1. bare (111) face of copper, reaction Hf(NMe2)4 → Hf(NMe2)3* + NMe2* (Hf(NMe2)4 = tetrakis(dimethylamido)hafnium) at a full inhibitor layer of pivalic acid (bound by tBuCOOH → C5H9O2* + ½ H2; 3.4 per nm²), 1.48 nm² cell: r2SCAN+rVV10 (remark: an unconfirmed saddle; the inhibitors move aside, over an unknown barrier) Hf–N distance of the forming or breaking bond in the activated complex 3.18 Å, N–Cu distance of the forming or breaking bond in the activated complex 2.01 Å
2. bare (110) face of tungsten, reaction Hf(NMe2)4 → Hf(NMe2)3* + NMe2* (Hf(NMe2)4 = tetrakis(dimethylamido)hafnium) at a full inhibitor layer of trimethoxy(phenyl)silane (bound by SiPh(OMe)3 → SiC9H13O3* + ½ H2; 1.3 per nm²), 1.48 nm² cell: r2SCAN+rVV10 Hf–N distance of the forming or breaking bond in the activated complex 3.18 Å, Hf–W distance of the forming or breaking bond in the activated complex 3.92 Å, N–W distance of the forming or breaking bond in the activated complex 2.15 Å
3. bare (0001) face of ruthenium, reaction [C5H14NSi]* + HfCp(OMe)3 → OMe* + [C5H14NSi]Hf(C5H5)(OMe)2* (HfCp(OMe)3 = (cyclopentadienyl)trimethoxohafnium) at a full inhibitor layer of (dimethylamino)trimethylsilane (bound by SiMe3(NMe2) → SiC5H14N* + ½ H2; 1.9 per nm²), 1.57 nm² cell: r2SCAN+rVV10 (remark: an unconfirmed saddle) Hf–N distance of the forming or breaking bond in the activated complex 2.34 Å, Hf–O distance of the forming or breaking bond in the activated complex 2.88 Å, O–Ru distance of the forming or breaking bond in the activated complex 2.23 Å